First-principles data

According to r2SCAN+U, RbCr(SO4)2 (space group P-3, trigonal) has a ρ of 3.27 g cm⁻³.

At the r2SCAN+rVV10 level, LaAuCdAs2 (space group P3m1, trigonal) shows a magnetic moment of 0.00 Bohr magnetons per atom.

According to r²SCAN, beta-YAl3 (space group R-3m) has a volume per atom of 19.4 Å3/atom.

According to r²SCAN, BeCN2 (space group Pnma) has a formation energy from the elements of -0.59 eV atom⁻¹.

At the HSE06 level, alpha-Sr2VO4 (space group I4/mmm, tetragonal) shows a largest atom-resolved magnetic moment of 0.78 Bohr magnetons, a μ_0M_s of 0.13 T and an energy of the lowest non-ferromagnetic order relative to the ferromagnetic state of 6 meV per magnetic atom.

According to r2SCAN+U, NaMnFeO4 (space group P-1, triclinic) (remark: the magnetic order is undecided) has a magnetic moment of 0.29 Bohr magnetons per atom.

At the r²SCAN level, SrSnP (space group P4/nmm, tetragonal) shows a magnetic moment of 0.00 Bohr magnetons per atom.

According to r2SCAN+U, KTiF4 (space group P21/m) has a magnetic moment of 0.00 Bohr magnetons per atom.

At the GGA-PBE level, Ce2Os3Pt (space group P63/mmc) (no spin) shows a formation energy from the elements of -0.38 eV atom⁻¹.

According to r²SCAN, LaZnPO (space group P4/nmm, tetragonal) has a magnetic moment of 0.00 Bohr magnetons per atom.

According to r²SCAN, B2 HfPd has a magnetic moment of 0.00 Bohr magnetons per atom.

At the r²SCAN level, Lu2CoIn (space group Fm-3m, cubic) (ISPIN = 1) shows a formation energy from the elements of -0.17 eV atom⁻¹.